InSbS4 (P2/m) by r2SCAN+rVV10 -> density 4.39 g/cm³, energy above competing phases 68 meV/atom, cohesive energy 3.33 eV/atom
CuNbN2 (R-3m) by HSE -> calculated least direct gap 1.46 eV